{"compound": "La on Hf's site in a stack of orthorhombic Hf0.5Zr0.5O2 between TiN(111) electrodes with 5.6 more O per nm²", "system": "2.8 Å from the electrode's outer plane at interface 1, at a site bonded to 7 O, 6.3×10¹³ per cm²", "method": "hybrid DFT (HSE06)", "remark": "one site in one model; run without spin; a hybrid's energy for a metal is a doubtful reference; not checked against measurements", "ΔE_form (Fermi level of the electrode, dhcp La and hcp Hf reference phases) [eV]": -0.76}
{"compound": "an O vacancy in a stack of monoclinic ZrO2(010) between TiN(001) electrodes with 5.5 more O per nm²", "system": "6.7 Å from the electrode's outer plane at interface 2, in the monoclinic ZrO2, at a site bonded to 3 Zr, 9.2×10¹³ per cm²", "method": "DFT (r2SCAN)", "remark": "one site in one model; a lone defect's would differ; not checked against measurements", "formation energy with the electron reservoir at the electrode Fermi level and O₂ molecules as the atomic reservoir [eV]": 5.68, "scavenging reaction energy, this site's O to an inner N site of the electrode with the N pushed interface-ward or into the interface, negative if favorable [eV]": 4.81, "E_scav(O), this site → pre-existing V_N in the electrode (negative = exothermic) [eV]": 0.82, "segregation energy of this site's O to the nearer interface (negative = segregation favored) [eV]": 3.81}
{"compound": "an O vacancy in a stack of amorphous SiO2 between Ru(0001) electrodes with 1.1 more O per nm²", "system": "10.3 Å from the electrode's outer plane at interface 2, in the amorphous SiO2, at a site bonded to 2 Si, 10.5×10¹³ per cm²", "method": "hybrid DFT (HSE06)", "remark": "one site in one model; run without spin; not checked against measurements", "formation energy with the electron reservoir at the electrode Fermi level and O₂ molecules as the atomic reservoir [eV]": 5.63, "scavenging energy for moving this site's O to an interstitial site inside the electrode (negative = favourable) [eV]": 6.79, "segregation energy of this site's O to the nearer interface (negative = segregation favored) [eV]": 2.77}
{"compound": "N vacancy in a stack of monoclinic HfO2(010) between TiN(001) electrodes with 7.5 more O per nm²", "system": "electrode side of interface 1, 4.4 Å from the interface, 6 Ti neighbours, 9.4×10¹³ /cm²", "method": "DFT-PBEsol", "remark": "one site in one model; not checked against measurements", "formation energy with the electron reservoir at the electrode Fermi level and N₂ molecules as the atomic reservoir [eV]": 2.78}
{"compound": "Si on Al's site in a stack of amorphous Al2O3 between Mo(110) electrodes with 6.2 more O per nm²", "system": "2.9 Å from the electrode's outer plane at interface 1, at a site bonded to 5 O, 8.9×10¹³ per cm²", "method": "DFT (r2SCAN)", "remark": "one site in one model; includes another atom's leaving its site; includes a wider rearrangement of the stack; not checked against measurements", "formation energy at the electrode's Fermi level (against Si and fcc Al) [eV]": 0.56}
{"compound": "La_Hf in the W(110)–m-HfO₂(010)–W(110) capacitor stack", "system": "site 2.6 Å from the electrode's outer plane (interface 1), 5 O neighbours, 9.4×10¹³ /cm²", "method": "DFT-PBEsol", "remark": "one site in one model; not checked against measurements", "ΔE_form (Fermi level of the electrode, dhcp La and hcp Hf reference phases) [eV]": -0.28}
{"compound": "interstitial H in a stack of monoclinic HfO2(010) between Mo(110) electrodes with 5.6 more O per nm²", "system": "at interface 1, 1.6 Å away from the last atomic plane of the electrode, 9.4×10¹³ cm⁻²", "method": "DFT (r2SCAN)", "remark": "one site in one model; not checked against measurements", "formation energy with the electron reservoir at the electrode Fermi level and H₂ molecules as the atomic reservoir [eV]": -0.61}
{"compound": "interstitial O in a stack of amorphous HfO2 between TaN(001) electrodes with 4.8 more O per nm²", "system": "1.9 Å from the electrode's outer plane at interface 2, 8.0×10¹³ per cm²", "method": "DFT-PBEsol", "remark": "one site in one model; includes a wider rearrangement of the stack; not checked against measurements", "formation energy with the electron reservoir at the electrode Fermi level and O₂ molecules as the atomic reservoir [eV]": -2.49}
{"compound": "interstitial nitrogen in a stack of amorphous HfO₂ sandwiched between Pt(111) electrodes", "system": "at interface 1, 0.9 Å away from the last atomic plane of the electrode, 9.9×10¹³ cm⁻²", "method": "LAK", "remark": "one site in one model; run without spin; not checked against measurements", "formation energy with the electron reservoir at the electrode Fermi level and N₂ molecules as the atomic reservoir [eV]": 0.84}
{"compound": "H interstitial in an o-phase Hf₀.₅Zr₀.₅O₂ MIM capacitor (W(001) electrodes)", "system": "at interface 2, 1.5 Å away from the last atomic plane of the electrode, 7.5×10¹³ cm⁻²", "method": "hybrid DFT (HSE06)", "remark": "one site in one model; not checked against measurements", "formation energy with the electron reservoir at the electrode Fermi level and H₂ molecules as the atomic reservoir [eV]": -0.86}
{"compound": "Nb in place of Hf in a stack of (001) monoclinic HfO₂ between (001) Ti₃AlC electrodes", "system": "site 2.2 Å from the electrode's outer plane (interface 1), 6 O neighbours, 7.5×10¹³ /cm²", "method": "hybrid DFT (HSE06)", "remark": "one site in one model; run without spin; a hybrid's energy for a metal is a doubtful reference; not checked against measurements", "formation energy at the electrode's Fermi level (against bcc Nb and hcp Hf) [eV]": 2.38}
{"compound": "C on O's site in a stack of amorphous SiO2 between Mo(110) electrodes with 1.8 more O per nm²", "system": "1.4 Å from the electrode's outer plane at interface 1, at a site bonded to 2 Mo + 1 Si, 8.9×10¹³ per cm²", "method": "LAK", "remark": "one site in one model; includes a wider rearrangement of the stack; not checked against measurements", "ΔEf at the electrode Fermi energy (reference states: graphite, O₂ molecule) [eV]": 3.70}
{"compound": "interstitial oxygen in a stack of amorphous SiO₂ sandwiched between Pt(111) electrodes", "system": "at interface 1, 2.0 Å away from the last atomic plane of the electrode, 9.9×10¹³ cm⁻²", "method": "DFT (r2SCAN)", "remark": "one site in one model; not checked against measurements", "formation energy with the electron reservoir at the electrode Fermi level and O₂ molecules as the atomic reservoir [eV]": -1.69}
{"compound": "interstitial H in a stack of amorphous Al2O3 between TiN(001) electrodes", "system": "7.4 Å from the electrode's outer plane at interface 1, in the amorphous Al2O3, 8.6×10¹³ per cm²", "method": "DFT (r2SCAN)", "remark": "one site in one model; includes a wider rearrangement of the stack; only one void was searched; not checked against measurements", "formation energy with the electron reservoir at the electrode Fermi level and H₂ molecules as the atomic reservoir [eV]": -0.35}
{"compound": "Al_W in W(110)/a-SiO₂/W(110) (O excess of 1.8 nm⁻²)", "system": "interface 1, electrode-side interfacial plane, coordination 2 O + 8 W, 8.8×10^13 cm^-2", "method": "DFT (r2SCAN)", "remark": "one site in one model; not checked against measurements", "formation energy at the electrode's Fermi level (against fcc Al and bcc W) [eV]": -0.69}
{"compound": "oxygen vacancy in TaN(001)/a-SiO₂/TaN(001) stack with 4.0 extra O atoms per nm²", "system": "distance to the outermost electrode plane 3.9 Å, interface 1, in am-SiO₂, coordination 2 Si, sheet density 8.0×10¹³ cm⁻²", "method": "LAK", "remark": "one site in one model; not checked against measurements", "formation energy with the electron reservoir at the electrode Fermi level and O₂ molecules as the atomic reservoir [eV]": 5.34, "segregation energy of this site's O to the nearer interface (negative = segregation favored) [eV]": 1.46}